Calculated properties

Formula & Space group & Theory & Result & experiment \\
\hline
perovskite YVO3 & Pnma & r2SCAN & ρ_calc 5.56 g/cm^3; E_compound − E_competing phases -41 meV atom⁻¹; cohesive energy (E_coh) 6.77 eV per atom & - \\
CaY2O2 & I4/mmm & r2SCAN & ρ_calc 3.15 g/cm^3; E_compound − E_competing phases 71 meV atom⁻¹; cohesive energy (E_coh) 5.71 eV per atom; N(E_F) 0.57 per eV per atom & - \\
Cs3TbF6 & Fm-3m & r2SCAN+rVV10 & ρ_calc 4.63 g/cm^3; E_compound − E_competing phases 50 meV atom⁻¹ & - \\
antipovite (Cu5O2(PO4)2) & - & r2SCAN+U+rVV10 & ρ_calc 4.89 g/cm^3 & - \\
K2S2O7 (potassium pyrosulphate) & C2/c & r2SCAN & ρ_calc 2.58 g/cm^3; E_compound − E_competing phases -61 meV atom⁻¹; cohesive energy (E_coh) 4.31 eV per atom & density 2.512 g/cm³ (monoclinic) \\
Y5Ge3 & P63/mcm & r2SCAN & ρ_calc 5.46 g/cm^3; E_compound − E_competing phases -41 meV atom⁻¹; cohesive energy (E_coh) 4.96 eV per atom; N(E_F) 0.49 per eV per atom & density 5.4 g/cm³ (hexagonal) \\
pyrochlore Mn2In2O7 & - & r2SCAN & ρ_calc 6.53 g/cm^3; E_compound − E_competing phases -15 meV atom⁻¹; cohesive energy (E_coh) 4.78 eV per atom & - \\
RuIrO4 & Cmmm & r2SCAN & ρ_calc 9.40 g/cm^3; E_compound − E_competing phases -2 meV atom⁻¹; N(E_F) 0.40 per eV per atom & - \\